{"formula": "ordered ZnSe₀.₂₅S₀.₇₅", "sg": "P4̄3m", "case": "As at an interstitial site (Asᵢ), an ordered alloy", "xc": "HSE06", "closest arsenic–sulfur distance, charge state +1 [Å]": 2.28, "closest arsenic–sulfur distance, charge state 0 [Å]": 2.15, "closest arsenic–sulfur distance, charge state -1 [Å]": 2.23}